DFT results

With ωB97X-D3(BJ), we obtain for gaseous Mo(NH2)2⁻ (quartet, anion of: diamidomolybdenum) a central atom–ligand distance d(Mo–N) of 2.006 angstrom and a nitrogen–molybdenum–nitrogen angle of 155 °.

Calculations on gaseous Mo(NtBu)Cl2 (name: (tert-butylimido)dichloromolybdenum) with ωB97X-D3(BJ) yield a Mo–N separation of 1.680 angstrom, a central atom–ligand distance d(Mo–Cl) of 2.291 angstrom, a chlorine–molybdenum–chlorine angle of 128 ° and a Cl–Mo–N interatomic angle of 116 °.

Calculations on gaseous Mo(NtBu)2Me2 with PBE0-D3(BJ) yield a r(Mo-N) between the central atom and the ligand of 1.726 angstrom, a r(Mo-C) between the central atom and the ligand of 2.122 angstrom, a q_IAO of the central Mo of 1.32 e and an atoms-in-molecules (AIM) charge of the central Mo atom of 2.10 e.

With ωB97X-D3(BJ), we obtain for the gas-phase protolysis MoO2Cl2 + N2H4 → MoO2(NH2NH)Cl + HCl a newly formed Mo–N bond distance in product 1 of 1.94 angstrom, a Mayer's bond order for the new molybdenum-nitrogen bond in the first-listed product of 1.21, a q_Hirshfeld(Mo) in product 1 of 0.87 e, an interatomic distance R(H-Cl) of the newly created bond in the second product of 1.28 angstrom and a Mayer bond index for the H-Cl bond formed in the second product of 0.99.